orthorhombic BaMgAsH (Pmn21, no. 31) | HSE06 hybrid DFT | calculated least direct gap 2.63 eV
FeO2 (Pca21) | r²SCAN+U | energy of formation -1.08 eV per atom